DFT results

[RPBE//rev-vdW-DF2] reaction Al(C2H5)3* → Al(C2H5)2* + C2H5* on Al-terminated γ-TiAl(110) precovered with 17.5 F per nm², slab cell with a surface area of 1.37 nm² (remark: the layer has a lower arrangement that the search missed; the barrier may be too high, as the path starts above the reactants' lowest state; the surface itself rearranges; the search may have missed a lower arrangement of the layer; may include a further rebuilding of the surface; any barrier to entering the layer is left out): transition-state energy relative to the gas-phase reactant = 0.79 eV
[PBEsol] (2×1)-reconstructed Si(100) surface with each dimer capped by one NH₂ and one H and all NH₂ on the same side of the row, band of the N-C stretch of CH2 bonded to C and N (mixed with the C-C stretch of CH3 bonded to C; wag of NH2 bonded to Hf and Si; the lower in wavenumber of 2 such; one mode per cell) at the reacting site after the step N-H* + Hf(NEtMe)4 → N-Hf(NEtMe)3* + HNEtMe, 1.2 nm² per periodic cell (remark: the product may have lower forms): bond length averaged over the stretching bonds = 1.452 angstrom
[PBEsol (partly with r²SCAN force constants) + T-matrix and Boltzmann transport] cubic AlP, Ru incorporated on the Al sublattice, charge state +1, free-carrier scattering neglected, defect concentration 1 × 10²⁰ cm⁻³, T = 300 K, RTA (remark: the same calculation in r2SCAN missed its lab check on dopants that give free carriers; the defect's scattering is probably a little low): frequency up to which the spectral thermal conductivity integrates to 50% of κ_lat = 2.1 THz, cutoff phonon mean free path for 50% accumulation of κ_lat = 190 nm
[rev-vdW-DF2] reaction Al(CH3CH(CH2)CH3)2(acac)* → Al(CH3CH(CH2)CH3)2* + acac* on Al/Cu-terminated θ-CuAl2(101), acac: acetylacetonate (remark: this method missed its lab check): activation energy from the adsorbed reactant = 0.09 eV, transition-state energy relative to the gas-phase reactant = -1.12 eV
[r²SCAN+rVV10] clean (101̄0) face of AlN, reaction GaCl3(g) → GaCl2* + Cl* (dissociative adsorption; GaCl2 goes to the N atom and Cl to the Al atom) at two top atoms that face each other across a trough (bare Al and bare N), in-plane supercell area 1.23 nm² (remark: not checked against measurements; other bonds change too): ΔE_rxn from the separated reactants to the product = -3.78 eV
[r²SCAN on HSE06 geometries] o-HfO₂ [Pca2₁, orthorhombic], complex of Si incorporated on the Hf sublattice and Sc incorporated on the Hf sublattice, charge 0, spin 1/2, about C1 symmetry, nucleus: Hf with 7 O at 2.01 to 2.65 Å, 2.65 Å from the atom with the most spin, mean of 2 alike (remark: a lower, rearranged state exists; the electron may be partly the host's own): Voronoi spin population of the atom = -0.003 electrons
[PBEsol on HSE06 geometries] cubic Y₂O₃, Sc incorporated on the Y sublattice, +1 charge state, spin-1/2, at the Y site with 6 O neighbors at an average distance of 2.28 Å, near-C1 symmetry: spin population summed over all O atoms = 1.03 electrons, spin population summed over all Sc atoms = -0.01 electrons, spin population summed over all Y atoms = -0.02 electrons
[LAK on r²SCAN geometries] amorphous In-Ga-O with In:Ga = 1:5, O atom (bonded to 1 In and 2 Ga; to 1 In and 3 Ga without the defect; 3.50 Å from the defect) at interstitial H (charge -1; as a hydroxyl; nearest metals Ga at 2.4 Å, Ga at 2.6 Å, Ga at 2.7 Å, Ga at 2.7 Å and Ga at 2.8 Å) (remark: such values missed their lab check; a learned potential made the glass; metals trap two of the electrons, and in HSE06 such forms are almost never as stable as charge +1): nuclear quadrupole coupling constant C_Q of ¹⁷O = 5.45 MHz